| crystal | space group | functional | result |
|---|---|---|---|
| Al5P3Sb2 | I-4m2 | BEEF-vdW | lowest zone-center optical phonon frequency (negative if imaginary) 54.15 cm-1 |
| Si2S3 | R-3m | hybrid DFT (HSE06) | calculated band gap 0.00 eV |